formula; symmetry; functional; effective mass of electrons [mₑ]
Cs₂TiBr₆ (cesium hexabromotitanate); Fm3̄m, no. 225; r²SCAN+rVV10; 3.10